Computed values

With HSE06, we obtain for C replacing O neighboring interstitial H in corundum (Al2O3) (charge state 0, total spin 1/2, approximate point group C1) a net spin on all the Al atoms of 0.10 electrons, a net spin on all the C atoms of 0.66 electrons, a net spin on all the H atoms of 0.07 electrons and a net spin on all the O atoms of 0.18 electrons.